Si2Sn (Imm2, no. 44), (0 1 0)-oriented surface, 12.4 Å thick hydrogen-passivated film
functional: DFT (PBE)
EA: 3.87 eV